Simulation summary

the gas-phase reaction Rh(hfac)(C2H4)2 → Rh(hfac)(C2H4) + C2H4 (hfac: hexafluoroacetylacetonato) was studied in PBE0-D3(BJ), where its initial-state Rh-C bond length for the ligand that is lost equals 2.105 Å, its Σ(Wiberg-Mayer bond orders) to the leaving ligand equals 1.09, its q_Bader(LG), reactant (LG = leaving group) equals -0.01 e and its D_e to unrelaxed fragments equals 232 kJ/mol. Within PBE0-D3(BJ), the gas-phase reaction Rh(C5Me5)(CO)2 → Rh(C5Me5)(CO) + CO is found to have an initial-state Rh-C bond length for the ligand that is lost of 1.849 Å, a Σ(Wiberg-Mayer bond orders) to the leaving ligand of 1.01, a k_rel (relaxed force constant) of the bond undergoing dissociation of 334 N/m, a q_Bader(LG), reactant (LG = leaving group) of -0.17 e and a D_e to unrelaxed fragments of 256 kJ/mol.